DFT results

Compound  Symmetry  System  Theory  Mean Fermi velocity [×10⁵ m/s]
Mo2IrB2  Pnnm, orthorhombic  geometry optimized at the r²SCAN level, axis convention c < a < b  GGA-PBEsol  3.36
marcasite-type CuSe2  -  geometry optimized at the r²SCAN level, axis convention c < a < b  HSE  7.28
rammelsbergite (NiAs2)  Pnnm, orthorhombic  geometry optimized at the r²SCAN level, axis convention c < a < b  r2SCAN + spin-orbit coupling  5.55
Y11Ni4In9  Cmmm, orthorhombic  geometry optimized at the r²SCAN level, axis convention c < a < b  GGA-PBEsol  3.48